Simulation summary

bare TiN (100) substrate, I atom (bonded to C, and to Ti of the surface) of intact adsorbed EtI, coverage 0.86 per nm²; RPBE ΔSCF on r2SCAN+rVV10 geometries (remark: not checked against measurements); core-level I 3d5/2 binding-energy shift (relative to I bonded to C in gaseous EtI, after adding the adsorbate-free surface's work function): -3.00 eV